Calculated properties

According to rSCAN, IrPb2 (Fm-3m) has a V/N of 24.2 Å³ per atom.
At the DFT (r2SCAN) level, ordered Sc2ZnSe0.5S0.5 (Amm2) (m/n superlattice, m = 1, n = 1) shows a ρ of 4.544 g/cm^3, an average nearest-neighbour interatomic distance of 2.613 angstrom, a cell parameter a of 3.872 angstrom, a cell parameter along the b axis of 3.775 angstrom, a lattice parameter c of 21.08 angstrom and an average bond length from S to its 6 closest atoms of 2.677 angstrom.
According to DFT (r2SCAN), Fe3CuBi2Sb2Te4 (Pm) (m/n superlattice, m = 1, n = 1) (remark: not the ground state) has a total magnetic moment per atom of 0.74 μB/atom.
At the DSH level, Ba4SbBiO (I4mm) shows a theoretical band gap E_g of 1.19 eV.
According to hybrid DFT (HSE06), SnPbO2 (Pma2) (m/n superlattice, m = 1, n = 1) has a theoretical band gap E_g of 2.21 eV.
According to PET-OMat-S+D3(BJ) (machine-learned potential), Sr2CeZrN4 (P2/m) (m/n superlattice, m = 1, n = 1) has a V/N of 15.6 Å³ per atom.
According to DFT-PBEsol, SrCaMgGa7 (P-4m2) (2 + 2 superlattice) has a heat of formation of -0.40 eV atom⁻¹.
According to DFT (r2SCAN), Mn2CoIrPt4 (P4/mmm) (m/n superlattice, m = 2, n = 2) (remark: not the ground state) has a total magnetic moment per atom of 1.36 μB/atom.